First-principles data

| compound | symmetry | system | method | remark | result |
|---|---|---|---|---|---|
| orthorhombic YMgInS4 | Imma | In_Mg | HSE06 | further charges may be stable | E(0/+1) - E_VBM 1.70 eV; E_CBM - E(0/+1) 0.02 eV |
| orthorhombic BaMn3(PO4)3 | Imma | (011) face, terminated by a half-occupied layer of MnO4, with 2 Mn beneath | r2SCAN | - | sphere-integrated magnetisation of the outermost manganese atoms 3.88 μ_B |